Computed values

## monoclinic Rb2(O2)Br (C2/m)
r2SCAN+rVV10 results
energy separation to the next valence band of the same spin: 0.45 eV